First-principles data

| compound | symmetry | system | functional | result |
|---|---|---|---|---|
| Rh5Co3 | P6_3/mmc | double counting: fixed, bands: r2scan, kelvin: 600 | r²SCAN+DMFT at 600 K with a fixed double counting | magnetic-ion character at the poorer band edge in DMFT, set to 0 if gapless or if a wide band determines the gap 0.00 % |
| FeMnBO4 | Pnma | - | r²SCAN+U | calculated electronic band gap 1.22 eV |
| MoBa2N2 | P6_3/m | - | r²SCAN+rVV10 | cell volume per atom 22.6 Å3/atom |
| SiNH | P2_1/c | spin polarization neglected | r²SCAN+rVV10 | enthalpy of formation -0.70 eV/atom |
| (11-20) Sn5In3Li3 surface | P6_3mc | - | r²SCAN+rVV10 | surface energy 0.63 J/m² |
| Cr5Ge | P-3m1 | - | r2SCAN meta-GGA | largest site-resolved magnetic moment 3.04 μ_B; magnetization 0.00 T; absolute spin polarisation at the Fermi level 0.00 %; energy of the lowest non-ferromagnetic order relative to the ferromagnetic state -237 meV per magnetic atom |
| Fe10ThGe2 | Immm | - | r2SCAN meta-GGA | mass per unit volume 8.73 g/cc; energy relative to competing phases 73 meV per atom; cohesive energy per atom 4.75 eV/atom; density of states at the Fermi level 0.60 per eV per atom |
| L-SbOF | - | - | HSE06 hybrid DFT | calculated electronic band gap 4.33 eV |
| MgCuO2 | I4_1/amd | - | r²SCAN+U | cell volume per atom 9.7 Å3/atom |
| AcFrPo2 | P6_3/mmc | - | r²SCAN+rVV10 | cell volume per atom 49.1 Å3/atom |
| Sc2NiSbO6 | P-31m | - | r²SCAN+U+rVV10 | net spin moment 0.00 μB/atom |
| V2PtSnSb2 | Cmcm | - | r2SCAN meta-GGA | cell volume per atom 21.1 Å3/atom |
| KCr3Si2O9 | P63/mmc | - | r2SCAN meta-GGA | largest site-resolved magnetic moment 2.32 μ_B; magnetization 0.00 T; energy of the lowest non-ferromagnetic order relative to the ferromagnetic state -51.9 meV per magnetic atom |
| ScMnN2 | P4/nmm | - | r2SCAN meta-GGA | cell volume per atom 10.4 Å3/atom |
| ZrSc2Y2P3 | P1 | - | r²SCAN+rVV10 | mass per unit volume 4.15 g/cc; energy relative to competing phases 113 meV per atom; cohesive energy per atom 5.51 eV/atom; density of states at the Fermi level 0.34 per eV per atom |
| YFe5CoNi3Si4 | Ima2 | double counting: fixed, bands: pbesol, kelvin: 600 | PBEsol+DMFT at 600 K with a fixed double counting, paramagnetic | charge gap of the paramagnetic DMFT solution 0.0 eV; DFT+DMFT mass enhancement factor 2.08; Sommerfeld constant per formula unit calculated within DMFT 115.7 mJ/(mol K²); largest dynamically screened local magnetic moment along a single axis in the paramagnetic phase (DMFT) 1.06 μ_B; largest single-axis instantaneous local moment from dynamical mean-field theory 1.99 μ_B |